compound, case, theory, remark, mean static permittivity (at fixed strain), lowest principal static permittivity (at fixed strain), middle principal static permittivity (at fixed strain), highest principal static permittivity (at fixed strain)
dysprosium-doped tetragonal ZrO2 (space group P42/nmc) with Dy on 18.8% of its cation sites and compensating vacancies on 4.69% of its O sites, "stress-free, one quasi-random Zr26Dy6O61 cell", PBEsol, "the same calculation in r2SCAN+rVV10 missed its lab check; the tetragonal cell is distorted, and is tetragonal only on average; nearer to cubic than to tetragonal", 35.6, 33.4, 35.7, 37.7